| compound | space group | system | theory | remark | result |
|---|---|---|---|---|---|
| Al0.67Sc0.33N, layered hexagonal, buckling suppressed by constraint, Y dopant on 8.33% of cation sites | - | cell and ions relaxed to zero stress, single Al28Sc16Y4N48 SQS cell | DFT (LDA) | not checked against measurements | energy relative to the wurtzite phase 49.7 meV per formula unit |
| amorphous In-Ga-Zn oxide (In:Ga:Zn = 4:2:3) | - | O atom (bonded to 2 In, 1 Ga and 1 Zn; 3.61 Å from the defect) at an O vacancy holding one H (charge +1; as H on metal; the missing O was bonded to 1 In, 1 Ga and 2 Zn; nearest metals Zn at 1.8 Å, Zn at 2.1 Å, In at 2.5 Å, Ga at 2.9 Å and Zn at 3.4 Å) | HSE06 on r2SCAN geometries | such values missed their lab check; a learned potential made the glass | quadrupole coupling C_Q of ¹⁷O -2.67 MHz |
| otherwise H-covered 3C-SiC(001)-2×1 | - | band of the bend of CH bonded to C and Si (the lower in wavenumber of 2 such; one mode per cell) at the reacting site after the step C2H2(g) → C2H2* (at the two atoms of one dimer (bare Si and bare Si)), 1.5 nm² surface cell | DFT-PBEsol | not checked against measurements; the product may have lower forms; rough, from few k-points | infrared intensity (per cell, summed over both in-plane directions) 760 km/mol |
| the reaction Ru(acac)* + O* → Ru(CH3C(O)CHC(CH2)O)* + OH* on Ru(10-15) | - | acac: acetylacetonate | RPBE//rev-vdW-DF2 | this method puts whole depositions too far uphill | reaction energy (each species adsorbed separately) -0.18 eV |
| arsenic atom replacing sulfur in a free-standing 1T-PtS2 monolayer | - | - | DFT-HSE06 | such sites, shapes and spins missed their lab check | net spin moment (charge +1) 0.0 μB; distance from the As atom to its nearest neighbour, Pt (charge +1) 2.36 Å; Bader charge of the As atom (charge +1) 0.63 e; net spin moment (charge 0) 1 μB; distance from the As atom to its nearest neighbour, Pt (charge 0) 2.41 Å; Bader charge of the As atom (charge 0) 0.49 e |
| surface reaction I2(ads) → 2 I(ads) on Si-terminated IrSi(011) (lattice constants b < a < c) | - | - | harmonic transition-state theory on rev-vdW-DF2 | this method missed its lab check on barriers; the saddle is mainly another motion than the bond's breaking | log10 of the forward rate constant in s⁻¹ (200 °C) 12.0; log10 of the forward rate constant in s⁻¹ (300 °C) 12.0; log10 of the forward rate constant in s⁻¹ (400 °C) 12.1; log10 of the backward rate constant in s⁻¹ (300 °C, per site at unit coverages) -3.2; log10 of the reaction probability per collision from the gas (300 °C) 0.0 |
| the reaction Rh(acac)* + O* → Rh(CH3C(O)CHC(CH2)O)* + OH* on Rh(111) | - | acac: acetylacetonate | r2SCAN+rVV10//rev-vdW-DF2 | the same calculation in rev-vdW-DF2 missed its lab check; the barrier may be too low, as DFT didn't follow the whole path; the slab's lower magnetic state isn't used | activation barrier from the separately adsorbed reactants 0.98 eV |
| SiO2(101) surface (α-cristobalite) bearing 4.9 OH/nm² as single silanols | - | reaction O-Hf(MeCp)2(OMe)* + H2O → O-Hf(MeCp)(OH)(OMe)* + MeCpH (co-reactant's ligand exchange; following O-H* + Hf(MeCp)2Me(OMe) → O-Hf(MeCp)2(OMe)* + CH4; the grafted Hf is bonded to one O of the surface), 1.63 nm² supercell | HSE06-D3(BJ)//r2SCAN+rVV10 | not checked against measurements | adsorption energy before reaction (negative if bound) -0.75 eV; reaction energy (from the separated reactants to the separated products) 0.36 eV; reaction energy (from the separated reactants to the separated products, at the best site found) -0.08 eV; reaction energy (from the separated reactants to the adsorbed products, before desorption) -0.36 eV; desorption energy of the gaseous product 0.72 eV |
| silylation channel of the gas-phase SiBr4 + Si2H6 reaction leading to SiH3SiBr3 + SiH3Br | - | - | PBE0-D3(BJ)//ωB97X-D3(BJ) | not checked against measurements | reaction enthalpy at 298 K -12.8 kJ/mol |
| charge-compensated Y/Ga co-doped polar orthorhombic ZrO2 (Pca2_1) with Y on 3.12% and Ga on 3.12% of cation sites and vacancies on 1.56% of O sites | - | cell and ions relaxed to zero stress, single Zr30YGaO63 SQS cell | DFT (LDA) | - | mean static permittivity (at fixed strain) 26.2; static permittivity along the long axis a (at fixed strain) 21.5; static permittivity along b (at fixed strain) 26.8; static permittivity along the polar axis c (at fixed strain) 30.4 |
| gaseous PF4 | - | - | PBE0-D3(BJ) | - | shortest P-F distance (centre to ligand) 1.548 Å; longest P-F distance (centre to ligand) 1.603 Å; intrinsic atomic orbital charge on the central P 1.99 e; Bader charge on the central P 3.16 e |
| slab model of the orthorhombic Pca21 ZrO2 (111) surface (free-standing, 3 cation layers) | - | polar direction c, 46 Å² surface cell with 1 F⁻ attached to the positive face and 1 O exchanged for F on the negative face | one-shot HSE06 on r2SCAN+rVV10 orbitals and geometries | not checked against measurements; the k-mesh can miss a band edge | electron affinity (from the bulk band edge, polarization's positive face) 2.73 eV; electron affinity (from the bulk band edge, polarization's negative face) 2.41 eV |
| gas-phase reaction Al(CH3CH(CH2)CH3)2(acac) → Al(CH3CH(CH2)CH3)(acac)(CH3) + CH3CHCH2 | - | acac: acetylacetonate | transition-state theory on r2SCAN-D4//PBE0-D3(BJ) with Lindemann falloff | the same calculation in ωB97M-V missed its lab check on main-group rates | log10 of the rate constant in s⁻¹ (300 °C, in 100 Pa of N2) -6.7 |
| gas-phase dissociative ionization e⁻ + Ta(iPr)F4 → Ta(iPr)F3 + F⁺ + 2 e⁻ | - | - | B2GP-PLYP-D3(BJ)//ωB97X-D3(BJ) | not checked against measurements | thermochemical threshold energy at 0 K 23.47 eV |
| TiO2 glass | - | reaction Ti-O + H2 → Ti-H + H-O of one molecule with one Ti-O bond, one representative scissile bond (2.22 Å), attacked Ti centre bound to 6 O, leaving-group O bound to 4 Ti at 101°, 109° and 141° to the scissile bond | transition-state theory on r2SCAN+rVV10 | not checked against measurements; a learned potential made the glass; other bonds change too; the search is unsure in glasses with a metal; reducing the cations instead may be far more favourable; no tunnelling or back reaction | log10 of the rate constant in s⁻¹ (once the molecule is beside the bond, 400 °C) -0.8; log10 of the rate constant in s⁻¹ (once the molecule is beside the bond, 900 °C) 4.7 |
| copper dialuminide (CuAl2) | I4/mcm, no. 140 | off-center S on the Al site | r2SCAN + defect scattering theory | not checked against measurements | residual resistivity in the dilute limit (averaged over directions) 11.7 μΩ cm per at.%; residual resistivity in the dilute limit (along a) 11.9 μΩ cm per at.%; residual resistivity in the dilute limit (along c) 11.4 μΩ cm per at.% |